{"formula": "Sc4PN3", "sg": "Pm-3m", "xc": "RPA@r2SCAN", "remark": "doubtful: the cell and its end members may not have kept one structure", "ScN–ScP mixing energy (Fm3̄m endmembers as reference) [meV atom⁻¹]": 385.9}